Crystal, Space group, Case, Method, Remark, ¹³C hyperfine tensor eigenvalue with the smallest absolute value [MHz], Principal ¹³C hyperfine coupling constant of intermediate magnitude [MHz], ¹³C hyperfine principal value Azz (largest in magnitude) [MHz], Core-polarization contribution to the ¹³C isotropic hyperfine coupling constant [MHz]
3C-SiC, "F-43m, cubic", "Ir-on-Si substitution (IrSi), 3C polytype, charge 0, spin 1/2, about Cs symmetry, nucleus: C with 3 Si at 1.87 to 1.91 Å and 1 Ir at 1.99 Å, 1.99 Å from the atom with the most spin, mean of 2 alike", HSE06, probably depends on the cell's size, -5.42, -5.62, 9.79, -4.39
cubic diamond (C), -, "S at a substitutional site paired with Be at a substitutional site (SC–BeC), charge -1, spin 1/2, about Cs symmetry, nucleus: C with 4 C at 1.51 to 1.56 Å, 2.96 Å from the atom with the most spin, mean of 2 alike", HSE06, -, 30.3, 30.5, 32.7, 0.45